cubic CrFe (Pm-3m), superlattice period 1 + 1 by DFT-PBEsol => N(E) within ~0.4 eV of E$_{F}$ 1.548 states/eV per atom, spin polarisation in the vicinity of the Fermi level 57.07 %, maximum site-projected spin moment 1.181 μB, ħω_p (directional average) 5.827 eV, orientationally averaged ρλ figure of merit 4.901 10⁻¹⁶ Ω m², Hill shear modulus 55.52 GPa
hexagonal ordered Hf$_{0.5}$Zr$_{0.5}$N (P-6m2) by DFT-PBEsol => N(E) within ~0.4 eV of E$_{F}$ 0.257 states/eV per atom
monoclinic ordered Ta$_{0.5}$Nb$_{0.5}$MoS$_{4}$ (Pm), superlattice period 2 + 2 by r²SCAN+D3(BJ) => N(E) within ~0.4 eV of E$_{F}$ 0.465 states/eV per atom
trigonal germanium diselenide (P-3m1) by PBE+D3 => N(E) within ~0.4 eV of E$_{F}$ 0.305 states/eV per atom